When Ar trapped at a vacancy of Ni in Ni-Al compound NiAl (space group Pm-3m) (Ar adjacent to 8 Al and 6 Ni) is calculated with r2SCAN, the shortest Ar-Al distance is 2.65 Å, the shortest Ar-Ni distance is 2.96 Å and the distance of Ar from the nearest ideal Ni site (a vacated one) is 0.00 Å.